{"compound": "CdSe2Tl2", "space_group": "Pbam", "method": "r2SCAN meta-GGA", "me* [m_0]": 0.31}
{"compound": "Sr3In4Al2", "space_group": "C2/m", "system": "(010) surface, 4.9 Å film", "method": "vdW-DF", "work function [eV]": 2.20}
{"compound": "Ga2Pt2ScZn2(0001) surface", "space_group": "R-3m", "system": "6.9 Å film", "method": "HSE06 hybrid DFT", "work function [eV]": 3.99}
{"compound": "CGe3Si4", "space_group": "I-42m", "method": "DFT (PBEsol)", "formation energy [eV per atom]": 0.10}
{"compound": "CuLaSTe", "space_group": "P21/c", "method": "r2SCAN meta-GGA", "calculated band-gap energy [eV]": 0.68}
{"compound": "Ba6S2Se3", "space_group": "C2", "method": "HSE06 hybrid DFT", "remark": "doubtful: it includes the strain energy of another functional's geometry", "enthalpy of mixing ΔH_mix from the C2/m end members Ba6S5 and Ba6Se5 [meV atom⁻¹]": 4.353}
{"compound": "Ru2O5", "space_group": "C2/m", "system": "(001) surface, 9.7 Å film", "method": "PBEsol+DMFT", "largest screened d-shell local moment in the paramagnetic phase [μ_B]": 0.350, "largest instantaneous d-shell moment m_inst [μ_B]": 1.686, "quasiparticle mass enhancement": 1.317}
{"compound": "alpha-elemental tin", "space_group": "Fd-3m", "system": "substitutional chromium atom, 1 in 32", "method": "BEEF-vdW", "DOS near EF (about ±0.4 eV) [states/eV per atom]": 0.213, "largest on-site spin moment [μ_B]": 3.475}
{"compound": "Co8Al", "space_group": "I4/mmm", "system": "(101) surface, 9.4 Å film", "method": "DFT (PBEsol)", "total magnetic moment per atom [μB per atom]": 1.36}
{"compound": "HfPd2Sr", "space_group": "P4/mmm", "method": "MACE-MPA-0 (machine-learned potential)", "remark": "without LO-TO splitting", "maximum zone-center phonon frequency (no LO-TO splitting) [cm-1]": 141}
{"compound": "Al4CuTi2(11-20) surface", "space_group": "R3m", "system": "5.6 Å film", "method": "HSE12", "DOS near EF (about ±0.2 eV) [states/eV per atom]": 0.431}
{"compound": "MgLaPd2Zn", "space_group": "I-4m2", "system": "neutral Mg-on-Zn antisite, 25-atom cell, from the pure elements", "method": "r2SCAN meta-GGA", "formation energy [eV]": 0.09}